Simulation summary

According to PET-MAD-S 1.6 (machine-learned potential), substitutional Hf on the Zr site (site 2 of 3) in Zr3TiSb2As2 (P3m1) (1 in 12) has a substitution energy of 0.43 eV. According to mBEEF, substitutional Ag on the Cu site in BaCuBi (P-6m2) (1 in 8) (remark: doubtful: it includes the strain energy of another functional's geometry) has a substitution energy of -0.32 eV. According to DFT (PBEsol), substitutional Cd on the Cu site in A-site-ordered perovskite NaCu3V4O12 (1 in 6) (remark: doubtful: the cells may differ in a second way, such as a distortion that only some of them made, so their differences needn't come from the stated change) has a substitution energy of -0.53 eV. At the MACE-MPA-0 (machine-learned potential) level, substitutional Cr on the Rh site in CsCl-type RhIn (1 in 16) shows a substitution energy of 1.65 eV. According to DFT-LDA, substitutional Cr on the Ta site in MAX-phase Ta2GaC (1 in 16) (remark: doubtful: it includes the strain energy of another functional's geometry) has a substitution energy of 1.18 eV. According to DFT (PBEsol), O substituting for F (2-fold site) in LiTl4F5 (I4/m) (1 in 15) has a substitution energy of 3.43 eV. According to DFT-LDA, substitutional Pb on the Ag site in AgHg2AlS4 (I-42m) (1 in 5) (remark: doubtful: it includes the strain energy of another functional's geometry) has a substitution energy of 0.68 eV. At the r2SCAN meta-GGA level, In substituting for Hg in CdHgTe2 (P3121) (1 in 9) shows a substitution energy of 0.23 eV. At the r2SCAN meta-GGA level, substitutional Be on the B site in SrYBS4 (P21/m) (1 in 4) shows a substitution energy of -0.23 eV. According to MS0, substitutional Fe on the Mn site in YMnCo4 (F-43m) (1 in 4) (remark: doubtful: it includes the strain energy of another functional's geometry) has a substitution energy of 0.21 eV. According to HSE06 hybrid DFT, Se substituting for As in InB2P2As (P3m1) (1 in 4) has a substitution energy of 1.47 eV. At the DFT (PBEsol) level, substitutional Ge on the Si site in Co2PdSi2 (P4/mbm) (1 in 12) shows a substitution energy of 0.90 eV. According to r2SCAN meta-GGA, substitutional I on the Se site in chalcopyrite CuBSe2 (1 in 16) has a substitution energy of 2.45 eV. According to r2SCAN+rVV10, As substituting for S (site 1 of 2) in Cd5S3Se2 (Cm) (1 in 9) has a substitution energy of 2.58 eV. At the PET-OMat-S (machine-learned potential) level, Hf substituting for Sc in wolframite-type ScNbO4 (P2/c) (1 in 4) shows a substitution energy of 0.14 eV. At the SevenNet-0 (machine-learned potential) level, Cd substituting for Nb in Sr2AlNbO6 (Fm-3m) (1 in 4) shows a substitution energy of 10.38 eV.